DFT results

r2SCAN gives PbZn4S4Te [R3m] (remark: doubtful: the gap is so narrow that the bands may be inverted) an average electron effective mass of 0.78 m_0.
TASK predicts that Cs2AgBiBr6 [Fm-3m] (at 1 GPa) has an average electron effective mass of 0.31 m_0.
GLLB-SC predicts that ordered CdAs₀.₇₅P₁.₂₅ [P2] has an average electron effective mass of 0.27 m_0.
LDA gives YLuO₂H₂ [P4̄m2] an average electron effective mass of 0.64 m_0.
r2SCAN gives InGaAl₄N₆ [P3m1] an average electron effective mass of 0.32 m_0.
GAM gives CaZn₂WO₆ [R3] (remark: doubtful) an average electron effective mass of 1.71 m_0.
r2SCAN gives NaAg₃SnSe₄ [P4̄3m] (remark: doubtful) an average electron effective mass of 0.28 m_0.
r2SCAN gives KRhS₂ [R3̄m] an average electron effective mass of 0.43 m_0.
mTASK predicts that CdBeZn₂S₄ [R3m] has an average electron effective mass of 0.28 m_0.
PBEsol gives Zn8SeTe7 [P-4m2] an average electron effective mass of 0.09 m_0.
LDA predicts that SrAgAsO₄ [Cmcm] has an average electron effective mass of 0.35 m_0.
r2SCAN+D3(BJ) predicts that Hf₃S₂Se₃Te [Cm] has an average electron effective mass of 0.91 m_0.
PBEsol gives Mg2LiGaS4 [I-42m] an average electron effective mass of 0.29 m_0.
SOGGA predicts that cadmium metavanadate (CdV₂O₆) [Amm2] has an average electron effective mass of 1.42 m_0.
PBEsol+D3(BJ) gives CaMgC₃ [Pmn2₁] an average electron effective mass of 0.58 m_0.
mBEEF predicts that Rb₂ZrClI₃Br₂ [Cm] (remark: doubtful) has an average electron effective mass of 1.89 m_0.
r2SCAN predicts that Rb2AgBi [Cmcm] has an average electron effective mass of 0.19 m_0.
HLE17 gives Cu₄TiSe₄ [I4̄2m] an average electron effective mass of 1.92 m_0.
LDA predicts that ScPdAs [F4̄3m] has an average electron effective mass of 0.63 m_0.
LDA gives NaGeNO [Pmmn] an average electron effective mass of 0.24 m_0.
vdW-DF3-opt1 gives ordered Ga₀.₄Al₀.₆As [Cm] an average electron effective mass of 0.07 m_0.
PBEsol predicts that LiCdTeI [R3m] has an average electron effective mass of 0.13 m_0.
PBEsol gives CaAu₂GeS₄ [I222] (remark: doubtful: it relaxed to a cell whose proportions differ from the given one's by over 8%) an average electron effective mass of 0.30 m_0.
SCAN+rVV10 predicts that Cd2PbS3 [P63mc] (remark: doubtful) has an average electron effective mass of 0.61 m_0.
PBEsol predicts that Mg2SnSiN4 [I-4] has an average electron effective mass of 0.25 m_0.
r2SCAN+D4 predicts that ordered K₀.₇₅Rb₀.₂₅I [Cmmm] has an average electron effective mass of 0.34 m_0.
TASK predicts that BeCN₂ [I4̄m2] has an average electron effective mass of 0.69 m_0.
HSE06 predicts that CsLiZnS₂ [C2/c] has an average electron effective mass of 0.29 m_0.
LDA predicts that Rb₄AuBr₂Cl [P2/m] (remark: doubtful) has an average electron effective mass of 0.55 m_0.
PBEsol gives CdSbO₂Cl [P2₁/m] an average electron effective mass of 0.74 m_0.
r2SCAN predicts that CdInAlSe₃Te [P1] has an average electron effective mass of 0.18 m_0.
BLYP+D3(BJ)+SOC gives AgCdIrH6 [F-43m] (remark: doubtful) an average electron effective mass of 1.38 m_0.